- amorphous SiO2 with 4.1 OH per nm², dicarbonyl(methylcyclopentadienyl)(nitrosyl)molybdenum adsorbed on a full inhibitor layer of (dimethylamino)trimethylsilane (bound by SiMe3(NMe2) + H* → SiC3H9* + C2H7N; 2.8 per nm²), 1.45 nm² cell: transition-state theory on optB88-vdW//r2SCAN+rVV10 (remark: not checked against measurements; one patch of a glass that a learned potential made; the slab has a lower form; with estimated vibrations) log10 k$_{des}$ (k$_{des}$ in s⁻¹) for desorption of the intact molecule at 150 °C 10.1, log10 k$_{des}$ (k$_{des}$ in s⁻¹) for desorption of the intact molecule at 250 °C 11.6, log10 k$_{des}$ (k$_{des}$ in s⁻¹) for desorption of the intact molecule at 350 °C 12.6
- Mo(110) (clean surface), inhibitor layer of 1-hexene (bound by BuCHCH2 → BuCHCH2*), 0.7 molecules per nm² in a 1.54 nm² surface cell: transition-state theory on r2SCAN+rVV10 (remark: this method missed its lab check on layers' densities and losses; another form of the layer is likelier) log10 k$_{des}$ (k$_{des}$ in s⁻¹) for desorption of the intact molecule at 150 °C -10.2, log10 k$_{des}$ (k$_{des}$ in s⁻¹) for desorption of the intact molecule at 250 °C -4.6, log10 k$_{des}$ (k$_{des}$ in s⁻¹) for desorption of the intact molecule at 350 °C -0.8, log10 k$_{des}$ (k$_{des}$ in s⁻¹) for desorption of the intact molecule at 450 °C 1.9
- bare TiN(100) slab, (1,3-cyclohexadiene)(p-cymene)ruthenium adsorbed on a full inhibitor layer of butanethiol (bound by BuSH → C4H9S* + ½ H2; 5.6 per nm²), less one molecule per cell,, in-plane cell area 1.78 nm²: transition-state theory on r2SCAN+rVV10 (remark: not checked against measurements; the reference layer relaxed to a lower form; with estimated vibrations) log10 k$_{des}$ (k$_{des}$ in s⁻¹) for desorption of the intact molecule at 150 °C 12.1
- Si(100)-(2×1), with one NH2 and one H on each dimer, and every NH2 on the same side of the row, tricarbonyl(trimethylenemethane)ruthenium adsorbed, 1.18 nm² cell: transition-state theory on HSE06-D3(BJ)//r2SCAN+rVV10 (remark: not checked against measurements) log10 k$_{des}$ (k$_{des}$ in s⁻¹) for desorption of the intact molecule at 150 °C 11.4, log10 k$_{des}$ (k$_{des}$ in s⁻¹) for desorption of the intact molecule at 250 °C 12.5
- Si$_{0.5}$Ge$_{0.5}$(100)-2×1 surface with one chlorine atom bonded to each end of every dimer, Si3H8 adsorbed, in-plane cell area 1.22 nm²: transition-state theory on optB88-vdW//r2SCAN+rVV10 (remark: not checked against measurements; one random arrangement of the alloy) log10 k$_{des}$ (k$_{des}$ in s⁻¹) for desorption of the intact molecule at 150 °C 12.0, log10 k$_{des}$ (k$_{des}$ in s⁻¹) for desorption of the intact molecule at 250 °C 12.8
- Ru(0001) (clean surface), bis(cyclopentadienyl)dimethylhafnium adsorbed on a full inhibitor layer of acetic acid (bound by AcOH → C2H3O2* + ½ H2; 7.6 per nm²), less one molecule per cell,, in-plane cell area 1.57 nm²: transition-state theory on optB88-vdW//r2SCAN+rVV10 (remark: not checked against measurements; with estimated vibrations) log10 k$_{des}$ (k$_{des}$ in s⁻¹) for desorption of the intact molecule at 150 °C 11.5, log10 k$_{des}$ (k$_{des}$ in s⁻¹) for desorption of the intact molecule at 250 °C 12.7
- amorphous Si3N4 with 4.3 NH2 and 4.3 NH per nm², (cyclopentadienyl)tris(dimethylamido)hafnium adsorbed on a full inhibitor layer of octylphosphonic acid (bound by OctPO3H2 + NH2* → PC8H18O3* + NH3; 4.3 per nm²), 1.16 nm² cell: transition-state theory on ωB97M-V//r2SCAN+rVV10 (remark: not checked against measurements; one patch of a glass that a learned potential made; the slab has a lower form; with estimated vibrations) log10 k$_{des}$ (k$_{des}$ in s⁻¹) for desorption of the intact molecule at 150 °C 11.9
- native oxide of Co metal (wurtzite CoO(0001) model, 5.7 bridging OH groups per nm²), tricarbonyl(trimethylenemethane)ruthenium adsorbed on a full inhibitor layer of butylphosphonic acid (bound by BuPO3H2 → PC4H10O3* + H*; 2.8 per nm²), in-plane cell area 1.40 nm²: transition-state theory on rev-vdW-DF2//r2SCAN+rVV10 (remark: not checked against measurements; this method nearly closes the oxide's gap; with estimated vibrations) log10 k$_{des}$ (k$_{des}$ in s⁻¹) for desorption of the intact molecule at 150 °C 12.7
- amorphous MoO3 with 4.1 OH per nm² (a model of molybdenum's native oxide), carrying the product of O-H* + Ru(acac)2(CO)2 → O-Ru(acac)(CO)2* + Hacac, H2 adsorbed, 1.46 nm² cell: transition-state theory on optB88-vdW//r2SCAN+rVV10 (remark: not checked against measurements; one patch of a glass that a learned potential made; the precursor's own reaction is doubtful) log10 k$_{des}$ (k$_{des}$ in s⁻¹) for desorption of the intact molecule at 150 °C 12.9, log10 k$_{des}$ (k$_{des}$ in s⁻¹) for desorption of the intact molecule at 250 °C 12.8, log10 k$_{des}$ (k$_{des}$ in s⁻¹) for desorption of the intact molecule at 350 °C 12.8, log10 k$_{des}$ (k$_{des}$ in s⁻¹) for desorption of the intact molecule at 450 °C 12.7
- model Ru native oxide: disordered RuO$_2$ overlayer on Ru(0001), 3.8 OH per nm², tetrakis(dimethylamido)hafnium adsorbed on a full inhibitor layer of butanethiol (bound by BuSH + OH* → C4H9S* + H2O; 3.8 per nm²), in-plane cell area 1.57 nm²: transition-state theory on rev-vdW-DF2//r2SCAN+rVV10 (remark: not checked against measurements; its electronic state is in doubt; one patch of a glass that a learned potential made; with estimated vibrations) log10 k$_{des}$ (k$_{des}$ in s⁻¹) for desorption of the intact molecule at 150 °C 11.7
- Pt(111) (clean surface), H2 adsorbed on a full inhibitor layer of pyridine (bound by pyridine → C5H4N* + ½ H2; 4.2 per nm²), in-plane cell area 1.67 nm²: transition-state theory on optB88-vdW//r2SCAN+rVV10 (remark: r2SCAN+rVV10 missed its lab check on layers' densities and losses) log10 k$_{des}$ (k$_{des}$ in s⁻¹) for desorption of the intact molecule at 150 °C 12.9, log10 k$_{des}$ (k$_{des}$ in s⁻¹) for desorption of the intact molecule at 250 °C 12.8, log10 k$_{des}$ (k$_{des}$ in s⁻¹) for desorption of the intact molecule at 350 °C 12.8, log10 k$_{des}$ (k$_{des}$ in s⁻¹) for desorption of the intact molecule at 450 °C 12.7
- chlorinated monoclinic HfO$_2$($\bar{1}$11) slab with a terminal Cl density of 2.3 nm⁻² and a bridging Cl density of 6.9 nm⁻², tricarbonyl(trimethylenemethane)ruthenium adsorbed, in-plane cell area 1.31 nm²: transition-state theory on r2SCAN+rVV10 (remark: not checked against measurements; includes the strain of a crowded layer) log10 k$_{des}$ (k$_{des}$ in s⁻¹) for desorption of the intact molecule at 150 °C 12.1